Simulation summary

P21/c ZrO2 with 18.8% of the cations replaced by Tm, charge-balanced by O vacancies at 4.69% site concentration, cell and ions relaxed to zero stress, single Zr26Tm6O61 SQS cell | HSE06 on r2SCAN+rVV10 geometries (remark: not checked against measurements; the polar phase is strongly distorted; the monoclinic phase is strongly distorted; 4f levels left out) | highest occupied state relative to that of the ferroelectric Pca2_1 phase (anion alignment) -0.09 eV | conduction band minimum relative to that of the polar Pca21 phase (aligned at the anions) 0.06 eV
non-polar orthorhombic (Pbcn) HfO2 with Y on 12.5% of the cation sites and Mo on 6.25% of the cation sites, stress-free, one quasi-random Hf26Y4Mo2O64 cell | HSE06 on r2SCAN+rVV10 geometries (remark: not checked against measurements) | highest occupied state relative to that of the ferroelectric Pca2_1 phase (anion alignment) -0.25 eV | conduction band minimum relative to that of the polar Pca21 phase (aligned at the anions) 0.24 eV
(Zn, W) co-doped monoclinic ZrO2 (P21/c) with 6.25% Zn and 6.25% W on the cation sites, cell and ions relaxed to zero stress, single Zr28Zn2W2O64 SQS cell | HSE06 on r2SCAN+rVV10 geometries (remark: not checked against measurements) | highest occupied state relative to that of the ferroelectric Pca2_1 phase (anion alignment) -0.03 eV | conduction band minimum relative to that of the polar Pca21 phase (aligned at the anions) -0.04 eV
monoclinic (P21/c) Hf0.5Zr0.5O2 with Cr on 18.8% of the cation sites and compensating vacancies on 4.69% of the O sites, stress-free, one quasi-random Hf13Zr13Cr6O61 cell | HSE06 on r2SCAN+rVV10 geometries (remark: not checked against measurements) | highest occupied state relative to that of the ferroelectric Pca2_1 phase (anion alignment) -0.09 eV | conduction band minimum relative to that of the polar Pca21 phase (aligned at the anions) -0.38 eV
tetragonal (P42/nmc) HfO2 with Sr on 6.25% of the cation sites and Nb on 12.5% of the cation sites, stress-free, one quasi-random Hf26Nb4Sr2O64 cell | HSE06 on r2SCAN+rVV10 geometries (remark: not checked against measurements; the tetragonal cell is distorted, and is tetragonal only on average) | highest occupied state relative to that of the ferroelectric Pca2_1 phase (anion alignment) -0.02 eV | conduction band minimum relative to that of the polar Pca21 phase (aligned at the anions) 0.23 eV